Simulation summary

| compound | case | functional | remark | core-level Si 2p binding-energy shift (relative to the same atom without the defect) [eV] |
|---|---|---|---|---|
| model structure 2 for the SiO2-on-Si(001) system | Si atom (bonded to 1 O at 1.65 Å and 3 Si at 2.32 to 2.39 Å; 1.7 Å from the defect's centre; 1.2 Å into the Si from the interface) at an O vacancy with added H (charge 0; spin moment 1 μB; 1.1 Å into the Si from the interface) in a stack | PBEsol ΔSCF on HSE06 geometries | atoms' shifts narrowly missed their lab check; one small model of the interface; the mean of any spin-split line; the passivant doesn't stay bonded at the defect; the frozen core made Si's shifts 12% too large in test molecules | -0.74 |